rhombohedral SnZnS3 (space group R-3) by r²SCAN -> frequency of the lowest Γ-point optical mode (negative values denote imaginary frequencies) 73.23 cm⁻¹, average ε∞ 6.553, static refractive index n(0) averaged over directions 2.560
tetragonal TiSc2GeC (space group P4/mmm) by LDA -> electronic DOS in a window of about ±0.2 eV centered on the Fermi energy 0.703 states/eV per atom